Computed values

Q: What does PBEsol give for a MnRhNiAl(110) slab (F-43m, no. 216) (4.1 Å film)?
A: The total magnetic moment per atom is 1.10 μB per atom.

Task: estimate the r2SCAN result for Y2CrMnO6 (P21/c) (remark: not the ground state).
Answer: total magnetic moment per atom 0.70 μB per atom